## rhombohedral NaCaBr3 in R-3, no. 148
r²SCAN+rVV10 results
formation energy: -2.09 eV per atom

## LiBaAgS2 in I-4m2
r²SCAN+rVV10 results
density: 4.93 g/cm³
cohesive energy: 4.08 eV/atom

## tetragonal Rb2NaOsO6 in P4mm, no. 99
r²SCAN results
remark: the magnetic order is undecided
net magnetic moment: 0.10 μB per atom

## CsK2Cu3As2 in R-3m
GGA-PBE results
density: 4.24 g/cm³
cohesive energy: 2.69 eV/atom

## V3Fe2RuSb3 in Imm2
r²SCAN+rVV10 results
net magnetic moment: 0.00 μB per atom

## trigonal YbAl2Ge2 in P-3m1, no. 164
r²SCAN results
net magnetic moment: 0.00 μB per atom

## hexagonal MoSi2N4 in P6_3/mmc, no. 194
r²SCAN+rVV10 results
formation energy: -1.16 eV per atom

## triclinic LaI2Br in P-1, no. 2
r²SCAN+rVV10 results
net magnetic moment: 0.00 μB per atom